formula, symmetry, case, functional, remark, result
"amorphous multicomponent oxide with In, Ga and Zn cations in a mole ratio of 5:1:3", -, "Zn atom (bonded to 4 O at 1.90 to 2.00 Å), defect-free quenched configuration #6", HSE06 on r²SCAN geometries, such values missed their lab check; a learned potential made the glass, ⁶⁷Zn NQCC (C_Q) -19.9 MHz
an extra O atom in amorphous Cu50Zr50, -, "mean over cells, without zero-point energy", PBEsol on rescaled r²SCAN geometries, "not checked against measurements; a site's energy may be too low, if the glass itself settled; a most stable site has a host atom moved to another place, and a lower one may have been missed; for H in metallic glasses such barriers are mostly above the measured ones; a learned potential made the glass", diffusion barrier 1.91 eV
InP, -, "O_P–Be_In center, charge +2, Cs symmetry, local vibrational mode: the 4th highest of 8 found about its light atoms", r2SCAN, -, change in harmonic vibrational frequency upon ¹⁸O labeling of the ¹⁶O atom of the defect -2.2 1/cm
InAlP2, P-4m2, Pb on In's site, DD-RSH-CAM, "spin-orbit coupling matters here, and is left out; this method missed its lab check", (0/1+) CTL above the VBM 1.63 eV; (0/1+) CTL below the CBM 0.75 eV; (1-/0) CTL above the VBM 1.96 eV; (1-/0) CTL below the CBM 0.41 eV
the reaction MoHCp2Cl* → MoCp2Cl* + H* on Mo(110), -, -, rev-vdW-DF2, -, "length of the breaking Mo-H bond in the transition state 2.36 Å; ν‡ (magnitude of the imaginary frequency, fixed slab) 407 1/cm; q_ads(TS), net Bader charge -2.63 e; ZPE(TS) − ZPE(reactant state) -0.07 eV"
clean silver (111) surface, -, "ordered monolayer of the alkyne C10H18 (R-C≡CH → RCC* + ½ H2, R = octyl), surface density 3.97 molecules per nm², 2 in each cell", rev-vdW-DF2, this kind of calculation missed its lab check, "ML thickness (top atom of uncoated substrate to top atom of film, leaving out H) 9.3 Å"
S monomer on bare GaN(10-10), -, -, transition-state theory on rev-vdW-DF2 with r²SCAN+rVV10's prefactor, the same calculation in r2SCAN+rVV10 missed its lab check on barriers; the program warned about an electronic state; assumes that the spin changes freely along the path, adatom hop rate per path along the second-easiest diffusion direction at 25 °C 2.2e-15 s⁻¹; adatom hop rate per path along the second-easiest diffusion direction at 100 °C 9.5e-10 s⁻¹; adatom hop rate per path along the second-easiest diffusion direction at 250 °C 0.0025 s⁻¹; adatom hop rate per path along the second-easiest diffusion direction at 400 °C 9.3 s⁻¹
Rh_6 cluster on the clean m-WO3(001) surface, -, no reaction with the surface, PBEsol, the same calculation in r2SCAN+rVV10 missed its lab check; may include a change of the surface itself; the flat form isn't level, relative energy of the upright or heaped isomer with respect to the flat-lying isomer -2.03 eV
F⁻-induced Nb–O bond scission in the Nb2O5 model cluster NbO(OH)2-ONbO(OH)2 in water, -, "3 additional explicit water molecules, 1 M etchant, pathway in which the metal first binds the incoming group", r²SCAN-D4/SMD//B3LYP-D4, "this method missed its lab check; includes the metal's uptake of water; the metal may hold too few waters; forms with a further bridge, which can be much lower, were left out", "ΔGRC relative to isolated reactants (T = 25 °C) -29.4 kJ mol⁻¹; ΔG of TS1 for Nb-F bond formation at 25 °C with respect to the separate reactants -22.1 kJ mol⁻¹; intermediate free energy referenced to the free reactants (bond not yet broken, entering group other than water bonded to the metal, 25 °C) -64.3 kJ mol⁻¹; ΔG of the product complex vs. separated reactants (25 °C) -32.0 kJ mol⁻¹"
amorphous In-Zn-O with In:Zn = 2:1, -, "O atom (bonded to 3 In and 1 Zn; 3.66 Å from the defect) at an O vacancy holding one H (charge +1; as H on metal; the missing O was bonded to 3 In and 1 Zn; nearest metals In at 2.0 Å, Zn at 2.2 Å, In at 2.2 Å, In at 2.7 Å and Zn at 3.3 Å)", r2SCAN, "not checked against measurements; a learned potential made the glass; without the cell's charged background, about 0.2 eV higher per unit of positive charge; with the core hole its sign may differ", "O 1s binding energy shift without final-state effects, relative to the O average in the defect-free film 0.37 eV; initial-state O 1s core-level shift (CLS) from the same atom's binding energy in the pristine structure -0.12 eV"
amorphous-phase La2O3, -, "reaction La-O + H2O → La-OH + H-O of one molecule with one La-O bond, 2-bond average, typical sites", rev-vdW-DF2 on r²SCAN+rVV10 geometries, the same calculation in r2SCAN+rVV10 missed its lab check on reaction energies; a learned potential made the glass; the search is unsure in glasses with a metal; many such bonds gave no path; at some sites the attacked bond doesn't fully break; at some sites the search may have missed a lower form, "reaction energy ΔE referenced to the isolated molecule and the bare glass, negative if favorable -0.91 eV"
amorphous Ga-Zn-O with Ga:Zn = 1:1, -, "Ga atom (bonded to 4 O at 1.82 to 1.88 Å) (the 2nd highest in coupling of 3 such), defect-free quenched configuration #5", HSE06 on r²SCAN geometries, such values missed their lab check; a learned potential made the glass, C_Q(⁷¹Ga) 8.6 MHz
gas-phase oxidative addition NbHCp2 + NH3 → NbH2(NH2)Cp2, -, -, r²SCAN-D4//ωB97X-D3(BJ), the same calculation in ωB97M-V missed its lab check on activation energies, ΔH‡(298 K) relative to separated reactants on the triplet surface 170.9 kJ mol⁻¹
anatase TiO2, -, "point defect Cr_Ti, charge +1, spin 1/2, about Cs symmetry, nucleus: O with 1 Cr at 1.63 Å and 2 Ti at 2.24 to 2.35 Å, 1.63 Å from the atom with the most spin", HSE06, -, ¹⁷O HFC principal value Aii (lowest in magnitude) -6.88 MHz; intermediate-magnitude principal value of the ¹⁷O hyperfine tensor 9.26 MHz; ¹⁷O HFC principal value Aii (greatest in magnitude) 42.0 MHz; core-polarization contribution to the ¹⁷O isotropic hyperfine coupling constant -27.4 MHz
"amorphous multicomponent oxide with In, Ga and Zn cations in a mole ratio of 10:1:1", -, "O atom (bonded to 3 In and 1 Ga; 3.46 Å from the defect) at an O vacancy holding two H (charge 0; as two H on metals; the missing O was bonded to 2 Ga and 1 Zn; nearest metals Ga at 1.6 Å, Ga at 2.1 Å, Zn at 2.1 Å, Ga at 3.2 Å and In at 3.5 Å)", HSE06 on r²SCAN geometries, such values missed their lab check; a learned potential made the glass; includes a lasting rearrangement of the glass, ¹⁷O QCC (C_Q) 3.66 MHz
"bare tetragonal SrTiO3(001), TiO2-ended", -, "ordered monolayer of the alcohol C18H38O (R-OH → RO* + H*, R = octadecyl, H* on a surface anion), 3.3 molecules per nm², 1 per cell", r²SCAN+rVV10 on rev-vdW-DF2 geometries, not checked against measurements, SAM formation energy per molecule vs the unfunctionalized surface and gas-phase precursor (negative if exothermic) -3.05 eV
BP (F-43m) with Be on 1.56% of the B sites (6.7×10²⁰ cm⁻³), -, "periodic array of neutral dopants, at the undoped r2SCAN lattice, no spin-orbit coupling", r2SCAN, the same calculation in HSE06 missed its lab check, hole optical effective mass 0.409 m₀; bare plasma frequency ωp 1.50 eV
zinc blende SiGe, -, "point defect Re_Si, ordered alloy, charge state +1, spin S = 1, near-Td", DD-PBE0 on HSE06 geometries, -, total germanium spin population 0.05 electrons; total rhenium spin population 1.66 electrons; total silicon spin population 0.30 electrons
monoclinic HfO2, -, "Nb_Hf–In_Hf center, charge +1, spin 1/2, about C1 symmetry, nucleus: O with 3 Hf at 2.04 to 2.19 Å, 2.71 Å from the atom with the most spin", r²SCAN on HSE06 geometries, -, local spin population from Voronoi analysis 0.077 electrons
a Ge dangling bond (backed by two Ge and one Si) near the interface of SiO2 on relaxed Si0.25Ge0.75(001), -, "0.5 Å into the Si0.25Ge0.75 from interface 2, total charge 0, reaction: Ge-H + H2O → Ge-OH + H2", r²SCAN+rVV10, one path at one site in one model; the products have a lower arrangement; not checked against measurements, final-state energy relative to the isolated neutral passivated site and gas-phase H2O 0.55 eV
interstitial H atom near the interface of HfO2 with GaN(0001), -, "z = 2.4 Å into the GaN from interface 2, GaN N face (000-1) against HfO2, coordination 1 N (q = +1) and 3 Ga (q = -1)", r2SCAN, one site in one model; one charge is only metastable; its depth differs with its charge; the same calculation in HSE06 missed its lab check, "Et − Ev (+1/0), GaN 4.79 eV; Et − Ev (+1/-1), GaN 2.87 eV"
amorphous InGaZnO4 (cooled at 270 K/ps), -, metal with a share of the trapped electrons at an O vacancy holding one H (charge -1; with two electrons trapped on metals), r2SCAN, "such values missed their lab check, which had only other elements; a learned potential made the glass; most sites may ionize in a larger cell; some sites aren't minima in HSE06; most sites include a lasting rearrangement of the glass; most sites are probably less stable than at charge +1", mean absolute ¹¹⁵In NQCC (C_Q) for 28 sites occupied by In 309 MHz; smallest absolute ¹¹⁵In quadrupole coupling constant C_Q among 28 sites where the atom is In 99 MHz; highest absolute value of C_Q(¹¹⁵In) across 28 sites occupied by indium 566 MHz; 1σ spread in the magnitude of C_Q(¹¹⁵In) across 28 In sites 109 MHz; mean magnitude of the ¹¹⁵In quadrupolar coupling constant C_Q over the 10 sites coordinated by 3 O 338 MHz; mean magnitude of the ¹¹⁵In quadrupolar coupling constant C_Q over the 9 sites coordinated by 4 O 263 MHz
N vacancy near the interface of a Si3N4 layer on the polar faces of GaN, -, "depth 3.7 Å in a-Si3N4 from interface 2 with the N face (000-1) of GaN, site with 3 Si neighbours", HSE06, one site in one model, "total spin moment in charge state +2 1 μB; minimum Si–Si distance across the vacancy (q = +2) 3.11 Å; highest Hirshfeld atomic spin density, on Si, q = +2 0.60 μB"
the aqueous reaction CH3C(O)OOH + H16GeO2Si9 (SMILES O[Si]1(O)[SiH]2[SiH2][SiH]3[SiH2][SiH]([SiH2]2)[SiH2][GeH]1[SiH2]3) → CH3COOH + H16GeO3Si9 (SMILES O[Si]1(O)[O][GeH]2[SiH2][SiH]3[SiH2][SiH]([SiH2][SiH]1[SiH2]3)[SiH2]2), -, "undissociated molecules at 1 mol/L in pure water, no explicit solvent", LC-ωPBE-D3(BJ)/SMD//B3LYP-D4, checked against only a few measurements, ΔG of reaction (25 °C) -442.3 kJ mol⁻¹
"initially adsorbate-free β-Si3N4(0001) surface in a rearranged configuration, carrying adsorbed Cl at 12.0/nm²", -, A = 1.50 nm² per surface cell, r²SCAN+rVV10, "a rebuilt layer, which a real surface needn't reach; from a provisional projection", "avg. ICOHP(Si–N) before modification (intact back bonds, lifted surface Si bound to 2 added Cl) -6.85 eV; mean ICOHP per surviving Si–N back bond on the modified surface (lifted surface Si bonded to 2 of the added Cl atoms) -7.31 eV"
reaction SiCH3* → CH3* + Si* on Si-terminated TaSi2(10-12) precovered with 11.8 Si per nm², -, lateral cell area: 1.53 nm², r²SCAN+rVV10//rev-vdW-DF2, not checked against measurements; the surface itself rearranges, reaction energy at infinite separation of the adsorbed species -0.39 eV
transition state of the gas-phase protolysis Al(CH3CH(CH3)O)(CH3)2 + CH3SH → Al(CH3CH(CH3)O)(CH3S)(CH3) + CH4, -, singlet pathway, ωB97X-D3(BJ), -, bond-forming H···C distance 1.53 Å; H–C Mayer bond order (forming bond) 0.28
HfZrO4, Pc, "point defect Rh_Hf, net spin moment: 0 μB for charge -1, 1 μB for charge -2", r²SCAN + one-dimensional multiphonon theory with HSE06 coupling, "from an extrapolated curve; depends on where the coupling is taken; such values missed their lab check badly, and real capture can be far faster", "electron capture cross-section σn at 300 K via direct multiphonon emission, defect charge q = -1 before capture 9.7e-17 cm²"
CHCHCC* on Si/Ti-terminated Ti5Si3(0001), -, -, rev-vdW-DF2, this method missed its lab check; the program warned about an electronic state, ΔE_form (ref. CH4(g) and H2(g)) 3.69 eV
"amorphous multicomponent oxide with In, Ga and Zn cations in a mole ratio of 1:3:6", -, "Ga atom (neighbours O at 1.87, 1.87, 1.94, 2.01 and 2.01 Å; nearest metal Zn at 2.87 Å), defect-free quenched configuration #7", HSE06 ΔSCF on r²SCAN geometries, not checked against measurements; a learned potential made the glass, gallium 2p core-level binding energy minus its mean value in the film without defects -0.24 eV
elementary step HCOOH* → CHOH* + O* on CO-covered Ir(111) with 3.9 preadsorbed CO per nm², -, lateral cell area: 1.03 nm², harmonic transition-state theory on RPBE//rev-vdW-DF2, -, "common logarithm of the rate constant of the back reaction in s⁻¹ per site, at 300 °C and unit coverages 5.4; common logarithm of the reaction probability per surface collision from the gas phase at 300 °C, layer blocking not included -17.9"
IrSi, Pnma, "freestanding NW (wire axis ∥ [010], D = 1.33 nm), Ir16Si16 per period, 32 atoms in total", r2SCAN, -, fraction of bulk bonds broken in the ideal cut (bond cutoff 2.89 Å) 17 %; share of atoms with fewer nearest neighbours than in the bulk (ideal cut) 56 %